Q: What does r²SCAN give for HfPdCuSi<sub>2</sub> (I-4m2)?
A: The plasma frequency is 4.50 eV, the RMS Fermi velocity is 6.55 ×10⁵ m/s, the ρ·λ is 16.5 ×10⁻¹⁶ Ω m², the lowest Drude plasma frequency is 4.50 eV, the ω<sub>p</sub>,max is 4.51 eV and the ρλ product along the best axis is 15.7 ×10⁻¹⁶ Ω m².

Q: What does r²SCAN give for La<sub>3</sub>Ni<sub>6</sub>Zn<sub>5</sub> (Immm)?
A: The plasma frequency is 3.11 eV, the RMS Fermi velocity is 3.24 ×10⁵ m/s, the ρ·λ is 17.6 ×10⁻¹⁶ Ω m², the lowest Drude plasma frequency is 2.37 eV, the ω<sub>p</sub>,max is 4.00 eV and the ρλ product along the best axis is 10.7 ×10⁻¹⁶ Ω m².